First-principles data

Q: What does LDA on rescaled PBEsol geometries give for the solute element Co at the (111)-oriented free surface of Cu (Fm-3m, no. 225) (unreconstructed vicinal (557), A-type steps, 12.4 Å terraces, Co substituting for a surface-layer Cu atom at the step foot, one per 7.6 Å of step length)?
A: The atomic magnetic moment of cobalt is 1.0 Bohr magnetons.

Q: What does RPBE on rescaled PBEsol geometries give for the solute element Co at the (0001)-oriented free surface of Ru (P63/mmc, no. 194) (unreconstructed vicinal (01-19) surface with alternating A and B steps, mean terrace width 10.5 Å, Co adatom attached to the close-packed B step (triangular microfacet), one Co per 8.1 Å of step length)?
A: The atomic magnetic moment of cobalt is 1.8 Bohr magnetons.

Task: estimate the PBEsol on r2SCAN geometries result for Co migration by the vacancy mechanism in TiSi (Pnma) (on Ti's site, paired with a vacancy of Ti, axes b < c < a).
Answer: magnetic moment of Co at the transition state 0 Bohr magnetons